Calculated properties

Cu2Mg5Y (space group Immm) was studied in r2SCAN meta-GGA, where its E_f equals -0.08 eV per atom. Within r2SCAN meta-GGA, Hf2ScZr4 (space group R-3m) is found to have an imaginary dielectric function ε2 (interband only) at 3 eV of 15 and an imaginary dielectric function ε2 (interband only) at 5 eV of 7.4. Ga5PtRu4 (space group P4/mmm) was studied in r2SCAN meta-GGA, where its mean interband ε″ (800–2500 nm) equals 19. RbSb5V3 (space group P6/mmm) was studied in r2SCAN+rVV10, where its plasma frequency ωp equals 2.48 eV, its root mean square (RMS) electron velocity on the Fermi surface equals 4.36 ×10⁵ m/s, its resistivity–mean free path product (ρλ) equals 36.2 ×10⁻¹⁶ Ω m², its minimum plasma frequency equals 0.74 eV, its largest principal value of ωp equals 2.99 eV and its resistivity scaling figure of merit ρλ for the best axis equals 24.9 ×10⁻¹⁶ Ω m². Within r2SCAN meta-GGA, GeO3Zn (space group Amm2) is found to have an energy separation ΔE to the next valence band of 0.89 eV. Within r2SCAN+rVV10, C2H10Li2N2O8S2 (space group C2/c) is found to have an intralayer electron effective mass of 0.73 m₀, an electron effective mass mn* (density of states) of 1.2 m₀, an effective density of states in the conduction band at 300 K of 3.3e+19 cm^-3, a splitting between the lowest and second-lowest conduction bands of 0.30 eV, a mh* of 28 m₀ and an in-plane hole mass of 25 m₀. Within r2SCAN meta-GGA, CoNi2Pt3 (space group Cmmm) is found to have a mean Bader atomic volume of cobalt of 9.8 Å3, a mean Bader atomic volume of nickel of 10.0 Å3 and a mean Bader atomic volume of platinum of 16.5 Å3. F4InMn (space group P-1) was studied in r2SCAN+U shifted to the HSE06 gap, where its long-wavelength refractive index equals 1.79, its optical dielectric constant equals 3.21, its n(589 nm) equals 1.87, its long-wavelength Δn equals 0.231, its optical anisotropy Δn (589 nm) equals 0.336 and its Vd equals 12. Within r2SCAN meta-GGA, Hf6CoSb2 (space group P-62m) is found to have an antimony 5p occupation number per atom of 3.6 and an occupied Sb 5p band centre relative to EF of -3.94 eV. LaNO5Ta2 (space group Pc) was studied in r2SCAN meta-GGA, where its effective mass of conduction electrons along a direction inclined 6° to the reciprocal lattice vector a* equals 0.59 m₀, its electron effective mass in a direction tilted 6 degrees from the c axis equals 1.6 m₀ and its electron m* (∥ b) equals 6.1 m₀. Cu6La2Y (space group P6/mmm) was studied in r2SCAN meta-GGA, where its lanthanum 5d occupation number per atom equals 2.5, its occupied La 5d band centre relative to EF equals -2.32 eV, its lanthanum 4f occupation number per atom equals 0.2, its occupied La 4f band centre relative to EF equals -1.93 eV, its yttrium 4d occupation number per atom equals 2.1 and its occupied Y 4d band centre relative to EF equals -2.25 eV. GeIn2La3 (space group P-3m1) was studied in r2SCAN meta-GGA, where its unscreened Drude plasma energy equals 2.97 eV, its lowest bare plasma energy over all polarisations equals 2.88 eV, its position of the lowest plasmon resonance equals 12.00 eV, its localized surface plasmon resonance quality factor −ε1/ε2 at 633 nm equals 0.25, its solar absorptance αs (opaque) equals 40 % and its VLT (10 nm film) equals 23 %. C12H8N4NiO2 (space group P21/c) was studied in r2SCAN+rVV10, where its electric field gradient Vzz at Ni equals 3.26 ×10²¹ V/m², its asymmetry parameter of the electric field gradient at Ni equals 0.74, its magnitude of the Ni quadrupole coupling constant equals 12.8 MHz, its highest nuclear quadrupole resonance frequency of nickel equals 6.94 MHz, its electric field gradient Vzz at O equals 11.3 ×10²¹ V/m² and its asymmetry parameter of the electric field gradient at O equals 0.80. Within r2SCAN meta-GGA, Ac2Al4Au3Ge (space group P-4m2) is found to have an E_f of -0.75 eV per atom. Within r2SCAN meta-GGA, LaPd3Sc2 (space group P4/mmm) is found to have a density of electronic states at εF of 0.81 per eV per atom. Within r2SCAN meta-GGA, Al4NiRhSc2 (space group Amm2) is found to have a width of the hyperbolic region of 0.00 eV and a mean interband ε″ (800–2500 nm) of 32. Within r2SCAN+rVV10, Cl4ReSTe (space group I-4) is found to have an E_above_hull of 0.0 meV/atom, a cohesive energy (E_coh) of 3.50 eV per atom, a mass density of 4.24 g/cm3 and a formation energy with SOC of -0.792 eV per atom. AuMg8Sn2 (space group Immm) was studied in r2SCAN meta-GGA, where its plasma frequency ωp equals 4.24 eV, its root mean square (RMS) electron velocity on the Fermi surface equals 7.81 ×10⁵ m/s, its resistivity–mean free path product (ρλ) equals 22.7 ×10⁻¹⁶ Ω m², its minimum plasma frequency equals 3.77 eV, its largest principal value of ωp equals 4.82 eV and its resistivity scaling figure of merit ρλ for the best axis equals 18.8 ×10⁻¹⁶ Ω m². Within r2SCAN+rVV10, Cl6Cs2LiSb (space group Fm-3m) is found to have an E_f of -1.86 eV per atom. KCuCl2F (space group I4/mcm) was studied in r2SCAN meta-GGA, where its energy separation to the next valence band of the same spin equals 0.47 eV. Within r2SCAN meta-GGA, Mg7Sr3Zn2 (space group R-3m) is found to have a mean Bader charge on strontium atoms of 1.22 e, a mean Bader charge on magnesium atoms of 0.25 e and a mean Bader charge on zinc atoms of -2.71 e. Within r2SCAN meta-GGA, Cu5Zn2Ga2 (space group C2/m) is found to have an imaginary dielectric function ε2 (interband only) at 3 eV of 12 and an imaginary dielectric function ε2 (interband only) at 5 eV of 6.3. InO3Sc (space group P63/mmc) was studied in r2SCAN meta-GGA, where its oxygen 2p occupation number per atom equals 5.0 and its mean energy of the filled oxygen 2p states measured from the valence band edge equals -1.88 eV. La3NiPt8 (space group Cm) was studied in r2SCAN meta-GGA, where its net magnetization equals 0.00 Bohr magnetons per atom.